Simulation summary

monoclinic Au4Sn2Sb (P2_1/m, #11), Ag_Au (7-fold site), 1 out of 16
functional: OFR2
density of states within about 0.4 eV of the Fermi level: 0.422 states/eV per atom

monoclinic Ta2GeO6 (Cc, #9), In_Ge, 1 out of 4
functional: r²SCAN
net spin moment of the cell: 1 μB

rhombohedral ordered ScP0.5As0.5 (11-20) (R-3m, #166), 9.4 Å thick film
functional: PBEsol
calculated band gap: 0.00 eV

Mg2VI6 (P-1), Br substituting for I (next to 3 Mg), 1 in 24
functional: LDA
net spin moment of the cell: 12 μB
largest spin moment on one atom: 2.789 μB